Calculated properties

When Ni3O2 (#166) is calculated with PBE, the resistivity times mean free path, ρλ (along c) is 20.36 10⁻¹⁶ Ω m².
We ran PBEsol on Ti2HfC2N (#164) and found that its resistivity times mean free path, ρλ (along c) is 14.67 10⁻¹⁶ Ω m².
We ran PBEsol on hcp Mg (#194) (1.5 GPa) and found that its resistivity times mean free path, ρλ (along c) is 8.907 10⁻¹⁶ Ω m².
When khatyrkite (CuAl2) (9 GPa) is calculated with PBEsol, the resistivity times mean free path, ρλ (along c) is 6.650 10⁻¹⁶ Ω m².
When Ga4Ca (#139) is calculated with PBE, the resistivity times mean free path, ρλ (along c) is 42.82 10⁻¹⁶ Ω m².
We ran PBE on In2Li3 (#166) and found that its resistivity times mean free path, ρλ (along c) is 23.32 10⁻¹⁶ Ω m².
We ran PBEsol on Cu2NiAg (#99) and found that its resistivity times mean free path, ρλ (along c) is 9.511 10⁻¹⁶ Ω m².
When NbWHfC3 (#156) is calculated with PBE, the resistivity times mean free path, ρλ (along c) is 12.72 10⁻¹⁶ Ω m².
When Pd2CaSi2 (#139) is calculated with PBEsol, the resistivity times mean free path, ρλ (along c) is 11.74 10⁻¹⁶ Ω m².
When AlB2-type ZrB2 is calculated with PBE, the resistivity times mean free path, ρλ (along c) is 24.66 10⁻¹⁶ Ω m².
We ran PBEsol on W2NbCN2 (#156) and found that its resistivity times mean free path, ρλ (along c) is 15.61 10⁻¹⁶ Ω m².
We ran PBE on hexagonal close-packed Pb and found that its resistivity times mean free path, ρλ (along c) is 8.187 10⁻¹⁶ Ω m².
When beta-SrSi2 (#141) is calculated with PBEsol, the resistivity times mean free path, ρλ (along c) is 35.12 10⁻¹⁶ Ω m².
We ran PBEsol on rutile RhO2 and found that its resistivity times mean free path, ρλ (along c) is 11.78 10⁻¹⁶ Ω m².
When NiPtGe3 (#156) is calculated with PBEsol, the resistivity times mean free path, ρλ (along c) is 10.48 10⁻¹⁶ Ω m².
When NbTa2C2Si (#107) is calculated with PBEsol (remark: doubtful), the resistivity times mean free path, ρλ (along c) is 69.17 10⁻¹⁶ Ω m².
We ran PBE on Co2HfSi2 (#139) and found that its resistivity times mean free path, ρλ (along c) is 8.325 10⁻¹⁶ Ω m².
When Al2AgNi (#166) is calculated with PBEsol, the resistivity times mean free path, ρλ (along c) is 9.411 10⁻¹⁶ Ω m².
We ran vdW-DF-C09 on HfTe2 (#164) and found that its resistivity times mean free path, ρλ (along c) is 74.03 10⁻¹⁶ Ω m².
We ran PBE on NbZr2CN2 (#164) and found that its resistivity times mean free path, ρλ (along c) is 11.81 10⁻¹⁶ Ω m².
When LiAs (#123) is calculated with revPBE, the resistivity times mean free path, ρλ (along c) is 23.49 10⁻¹⁶ Ω m².
We ran PBE on Ga3CuCo (#156) (in the CoCuAl3 lattice) and found that its resistivity times mean free path, ρλ (along c) is 24.91 10⁻¹⁶ Ω m².
When Ta2Co (I4/mcm) is calculated with PBEsol, the resistivity times mean free path, ρλ (along c) is 12.42 10⁻¹⁶ Ω m².
We ran PBE on Zr2HfCN2 (#107) and found that its resistivity times mean free path, ρλ (along c) is 19.03 10⁻¹⁶ Ω m².